First-principles data

| Crystal | Space group | Case | Method | Result | measured |
|---|---|---|---|---|---|
| ScBN2 | R3m | - | PBE | lowest optical phonon at the zone centre (negative if imaginary) 132.8 cm⁻¹; mean electronic relative permittivity 7.702; long-wavelength refractive index (mean over directions) 2.775; birefringence (extraordinary less ordinary index) -0.072 | - |
| cubic copper chromite | - | - | HSEsol | net moment 0.7 μB/atom | CuCr2O4 (spinel): saturation moment per atom = 0.103 μB |
| LiScCu2O4 | P4/mmm | - | r2SCAN | density of states within about 0.2 eV of the Fermi level 0.194 states/eV per atom | - |
| Ba2TiNbO6 | P4/mmm | -2% uniaxial strain along [100] | SevenNet-0 (machine-learned potential) | energy relative to the unstrained cell 3.880 meV/atom; uniaxial stress, positive in tension -4.570 GPa | - |